{"formula": "(111)-oriented silicon with hydrogen surface termination outside the reaction site", "case": "band of the rock of BH3 bonded to Si (2 modes per cell) at the reacting site after the step B2H6(g) → BH3* + BH3(g) (at two neighbouring top atoms (bare Si and bare Si)), computational cell 1.2 nm² in area", "xc": "r2SCAN+rVV10", "remark": "the product may have lower forms", "harmonic frequency ω of the band's lowest-frequency mode [1/cm]": 582, "position of the band's highest-lying mode in the harmonic approximation [1/cm]": 601}
{"formula": "Ge(100)-(2×1):H with one H bonded to each Ge of every dimer", "case": "band of the C-C stretch of CH3 bonded to C (mixed with the rock of CH3 bonded to C; N-C stretch of CH2 bonded to C and N; the lower in wavenumber of 2 such; 3 modes per cell) at the reacting site after the step Ge-H* + Hf(NEtMe)4 → Ge-Hf(NEtMe)3* + HNEtMe, computational cell 1.3 nm² in area", "xc": "r2SCAN+rVV10", "remark": "the product may have lower forms", "harmonic frequency ω of the band's lowest-frequency mode [1/cm]": 897, "position of the band's highest-lying mode in the harmonic approximation [1/cm]": 907}
{"formula": "Q³ α-cristobalite SiO₂(101) surface (4.9 SiOH nm⁻²)", "case": "band of the antisymmetric deformation of CH3 bonded to N (mixed with the umbrella of CH3 bonded to N; 12 modes per cell) at the reacting site after the step La-O-H* + Hf(NMe2)4 → La-O-Hf(NMe2)3* + HNMe2 (earlier: LaCp3 binds at O-H and loses Cp as CpH, then H2O replaces the grafted group's Cp with OH, releasing CpH (twice)), computational cell 1.6 nm² in area", "xc": "r2SCAN+rVV10", "remark": "such values missed their lab check in r2SCAN+rVV10; other bonds also changed, which the equation doesn't show; the product may have lower forms", "harmonic frequency ω of the band's lowest-frequency mode [1/cm]": 1448, "position of the band's highest-lying mode in the harmonic approximation [1/cm]": 1513, "harmonic vibrational frequency for an electric field normal to the surface [1/cm]": 1477, "harmonic vibrational wavenumber for polarisation in the surface plane [1/cm]": 1482}
{"formula": "hydroxylated (1̄11) face of monoclinic-phase HfO₂ with singly coordinated OH at 2.3 nm⁻² and bridging OH at 2.3 nm⁻²", "case": "band of the bend of OH bonded to two Hf (the higher in wavenumber of 2 such; 2 modes per cell) at the reacting site before the step O-H* + MoOCl4 → O-MoOCl3* + HCl, computational cell 1.3 nm² in area", "xc": "r2SCAN+rVV10", "remark": "such values missed their lab check in r2SCAN+rVV10; other bonds also changed, which the equation doesn't show", "harmonic frequency ω of the band's lowest-frequency mode [1/cm]": 1081, "position of the band's highest-lying mode in the harmonic approximation [1/cm]": 1089}
{"formula": "pristine Rh(111) slab", "case": "band of the C-O stretch of CO bonded to Ni and Rh (2 modes per cell) at the reacting site after the step Ni(CO)4 → Ni(CO)3* + CO*, computational cell 1.0 nm² in area", "xc": "r2SCAN+rVV10", "remark": "such values missed their lab check in r2SCAN+rVV10; the product may have lower forms", "harmonic frequency ω of the band's lowest-frequency mode [1/cm]": 1894, "position of the band's highest-lying mode in the harmonic approximation [1/cm]": 1907}
{"formula": "ruthenium(0001) carrying a quarter monolayer of oxygen in hcp hollows, (2×2)", "case": "band of the in-plane vibration of H bonded to three Ru (the higher in wavenumber of 2 such; 2 modes per cell) at the reacting site after the step H2 → H* + H* (H2 dissociates at a bond to H), computational cell 1.0 nm² in area", "xc": "r2SCAN+rVV10", "remark": "such values missed their lab check in r2SCAN+rVV10; the product may have lower forms", "harmonic frequency ω of the band's lowest-frequency mode [1/cm]": 802, "position of the band's highest-lying mode in the harmonic approximation [1/cm]": 829}
{"formula": "bare GaN(101̄0) surface with no adsorbates", "case": "band of the umbrella of CH3 bonded to N (mixed with the antisymmetric deformation of CH3 bonded to N; 7 modes per cell) at the reacting site after the step Hf(NMe2)4 → Hf(NMe2)3* + NMe2*, computational cell 1.0 nm² in area", "xc": "r2SCAN+rVV10", "remark": "the product may have lower forms", "harmonic frequency ω of the band's lowest-frequency mode [1/cm]": 1410, "position of the band's highest-lying mode in the harmonic approximation [1/cm]": 1454}
{"formula": "θ-TaN(0001), with a full layer of NH in the places of the next N", "case": "band of the N-H stretch of NH bonded to three Ta (12 modes per cell), computational cell 0.9 nm² in area", "xc": "r2SCAN+rVV10", "remark": "such values missed their lab check in r2SCAN+rVV10; an idealized termination", "harmonic frequency ω of the band's lowest-frequency mode [1/cm]": 3503, "position of the band's highest-lying mode in the harmonic approximation [1/cm]": 3508}
{"formula": "amorphous InGaZnO4 with 6.9 OH per nm²", "case": "band of the twist of CH2 bonded to C and O (3 modes per cell) at the reacting site after the step O-H* + Si(OEt)4 → O-Si(OEt)3* + EtOH, 1.2 nm² cell", "xc": "r2SCAN+rVV10", "remark": "such values missed their lab check in r2SCAN+rVV10; one small patch, and a learned potential made the glass; the product may have lower forms", "harmonic frequency ω of the band's lowest-frequency mode [1/cm]": 1312, "position of the band's highest-lying mode in the harmonic approximation [1/cm]": 1322}
{"formula": "bare Cu(100)", "case": "band of the antisymmetric C-H stretch of CH3 bonded to N (2 modes per cell) at the reacting site after the step SiMe3(NMe2) → SiMe3* + NMe2*, 1.0 nm² cell", "xc": "r2SCAN+rVV10", "remark": "such values missed their lab check in r2SCAN+rVV10; the product may have lower forms", "harmonic frequency ω of the band's lowest-frequency mode [1/cm]": 2985, "position of the band's highest-lying mode in the harmonic approximation [1/cm]": 2995}
{"formula": "H-terminated In₀.₅Ga₀.₅P(001)-(2×2)", "case": "band of the rock of CH3 bonded to Zn (2 modes per cell) at the reacting site after the step Zn(CH3)2(g) + H* → ZnCH3* + CH4(g) (at a surface P atom; with one H on each dimer), computational cell 1.3 nm² in area", "xc": "r2SCAN+rVV10", "remark": "the product may have lower forms", "harmonic frequency ω of the band's lowest-frequency mode [1/cm]": 682, "position of the band's highest-lying mode in the harmonic approximation [1/cm]": 690}
{"formula": "bare AlN(101̄0) surface with no adsorbates", "case": "band of the antisymmetric N-C stretch of CH3 bonded to N (mixed with the rock of CH3 bonded to N; the 3rd highest in wavenumber of 3 such; 2 modes per cell) at the reacting site after the step Hf(NMe2)4 → Hf(NMe2)3* + NMe2*, computational cell 0.9 nm² in area", "xc": "r2SCAN+rVV10", "remark": "the product may have lower forms", "harmonic frequency ω of the band's lowest-frequency mode [1/cm]": 1045, "position of the band's highest-lying mode in the harmonic approximation [1/cm]": 1064}
{"formula": "β-Si3N4(0001) with 6.0 NH2 and 6.0 NH per nm²", "case": "band of the Si-N stretch of NH2 bonded to Si (2 modes per cell) at the reacting site before the step N-H* + SiMe3Cl → N-SiMe2Cl* + CH4, 1.5 nm² cell", "xc": "r2SCAN+rVV10", "remark": "such values missed their lab check in r2SCAN+rVV10", "harmonic frequency ω of the band's lowest-frequency mode [1/cm]": 834, "position of the band's highest-lying mode in the harmonic approximation [1/cm]": 842, "harmonic vibrational frequency for an electric field normal to the surface [1/cm]": 842, "harmonic vibrational wavenumber for polarisation in the surface plane [1/cm]": 836}
{"formula": "α-Al₂O₃(0001) (hydroxylated, bridging OH: 15.3 nm⁻²)", "case": "band of the antisymmetric deformation of CH3 bonded to N (mixed with the antisymmetric deformation of CH3 bonded to Si; 4 modes per cell) at the reacting site before the step O-H* + O-SiMe2(NMe2)* → (O)2SiMe2* + HNMe2 (earlier: SiMe2(NMe2)2 binds at O-H and loses NMe2 as HNMe2), computational cell 1.4 nm² in area", "xc": "r2SCAN+rVV10", "remark": "such values missed their lab check in r2SCAN+rVV10", "harmonic frequency ω of the band's lowest-frequency mode [1/cm]": 1472, "position of the band's highest-lying mode in the harmonic approximation [1/cm]": 1509, "harmonic vibrational frequency for an electric field normal to the surface [1/cm]": 1500, "harmonic vibrational wavenumber for polarisation in the surface plane [1/cm]": 1489}
{"formula": "pristine Ir(111) slab", "case": "band of the antisymmetric C-H stretch of CH3 bonded to Si (4 modes per cell) at the reacting site after the step SiMe3* → SiMe2* + Me* (earlier: SiMe3(NMe2) dissociates at its bond to NMe2), computational cell 1.0 nm² in area", "xc": "r2SCAN+rVV10", "remark": "such values missed their lab check in r2SCAN+rVV10; the product may have lower forms", "harmonic frequency ω of the band's lowest-frequency mode [1/cm]": 3051, "position of the band's highest-lying mode in the harmonic approximation [1/cm]": 3075}